Calculated properties

bare m-ZrO2(001) surface, ordered monolayer of the amine C18H39N (R-NH2 → RNH2*, R = octadecyl) / r2SCAN+rVV10 on rev-vdW-DF2 geometries (remark: this kind of calculation missed its lab check; at one density or more, includes a rearrangement of the surface) / surface density that minimises the energy per molecule, of the two values 2.48 and 3.73 3.73 molecules/nm²
clean Cu(111), ordered monolayer of the alcohol C10H5F17O (R-OH → RO* + ½ H2, R = 1H,1H,2H,2H-perfluorodecyl) / BEEF-vdW on rev-vdW-DF2 geometries (remark: this kind of calculation missed its lab check) / surface coverage that minimizes the energy per molecule (out of 2.6, 3.04 and 3.64) 3.04 molecules/nm²
clean Ta(110), ordered monolayer of the carboxylic acid C19H38O2 (R-COOH → RCOO* + ½ H2, R = octadecyl) / optB88-vdW on rev-vdW-DF2 geometries (remark: this kind of calculation missed its lab check; at one density or more, a carboxylate has bent over, and binds through its carbon too) / surface coverage that minimizes the energy per molecule (out of 3.72, 4.35 and 5.21) 3.72 molecules/nm²
clean Al(111), ordered monolayer of the phosphonic acid C12H11O3P (R-PO(OH)2 → RPO3H* + ½ H2, R = biphenyl-4-yl) / BEEF-vdW on rev-vdW-DF2 geometries (remark: this kind of calculation missed its lab check; at one density or more, a proton has passed between the heads, so the equation gives their average form) / surface coverage that minimizes the energy per molecule (out of 3.63, 4.15 and 4.84) 3.63 molecules/nm²